Simulation summary

Al1 As1 (space group No. 216), perfect screw dislocation, Burgers vector 1/2⟨110⟩, line along ⟨110⟩, lowest core structure found, dipole array with cores 19 Å apart / dielectric-dependent r2SCAN hybrid on r2SCAN geometries (remark: the same calculation in HSE06 missed its lab check) / E_HOMO − E_VBM(bulk) over both dislocation cores, with bulk Eg = 2.35 eV: 0.65 eV / energy of the lowest empty state with respect to the top of the bulk valence band, taken over both cores, at a bulk energy gap of 2.35 eV: 2.09 eV